Calculated properties

Crystal  Space group  Functional  Result
RbCeIn2I6  R3  r2SCAN+U  valence-band hole effective mass within the ab plane 0.78 m_e; m*_h,∥c 1.1 m_e
AuPd4As  C2/m  r2SCAN  unscreened intraband plasma energy 3.71 eV; smallest principal Drude plasma energy ħω_p 3.00 eV; Q_LSP (−ε′/ε″) at 633 nm 0.26; total solar absorptance of an opaque surface 37 %; fraction of daylight transmitted by a 10-nm-thick film 24 %; spectral extent of optical hyperbolicity 0.00 eV